At the HSE06@PBE level, Ruddlesden-Popper Sr2ZrO4 [I4/mmm] (-2.4% uniaxial strain along [001], other dimensions held) shows a calculated smallest valence-to-conduction band gap at the same k-point of 5.152 eV.